| compound | case | method | remark | Al···N separation of the attacked centre and the leaving atom [angstrom] | Al–S_mol distance at the attacked Al [angstrom] | distance between the S of the molecule and the transferred H [angstrom] | leaving N–transferred H separation [angstrom] |
|---|---|---|---|---|---|---|---|
| AlN (amorphous) | reaction Al-N + H2S → Al-SH + H-N of one molecule with one Al-N bond, at one 1.81 Å bond picked for a low transition state and for a low product, with the attacked Al bonded to 4 N, and the leaving N to 4 Al at angles of 86°, 109° and 126° to the bond, in the product | r²SCAN+rVV10 | a learned potential made the glass; other bonds change too; the attacked bond doesn't fully break | 1.85 | 2.35 | 2.74 | 1.03 |